Computed values

Compound	Case	Method	Remark	Result
amorphous InGaZnO4 of low density (5.24 g/cm³)	Zn atom (with a share of the trapped electrons; neighbours O at 2.02, 2.03 and 2.07 Å; nearest metal Ga at 2.63 Å; 1.59 Å from the defect) at an O vacancy holding one H (charge -1; as H on metal; the missing O was bonded to 1 Ga and 2 Zn; nearest metals Zn at 1.3 Å, Zn at 1.6 Å, Ga at 1.7 Å, In at 3.1 Å and Zn at 3.5 Å)	LAK on r2SCAN geometries	such values missed their lab check; a learned potential made the glass; metals trap two of the electrons, and in HSE06 such forms are almost never as stable as charge +1	C_Q(⁶⁷Zn) -15.6 MHz; quadrupole asymmetry parameter η 0.46
wurtzite GaN doped with 16.7% Yb on the cation sites	fully relaxed Ga40Yb8N48 supercell, one special quasi-random structure	r2SCAN+rVV10	not checked against measurements	thickness-mode electromechanical coupling coefficient kt² 5.3 %